DFT results

Ag2SiTe2Se (space group Cmc21) was studied in r2SCAN+rVV10, where its formation energy equals -0.1 eV atom⁻¹.

Within r²SCAN, La2Ca3C10 (space group Immm) is found to have a 633 nm reflectivity contrast between light polarizations of 46 points, a mean imaginary relative permittivity ε″ due to interband transitions in the 800–2500 nm range of 2.7, an average C_abs/V of a small sphere in water (λ = 700–1350 nm) of 44.2 μm² per μm³ and an average C_abs/V of a small sphere in water (λ = 400–700 nm) of 5.3 μm² per μm³.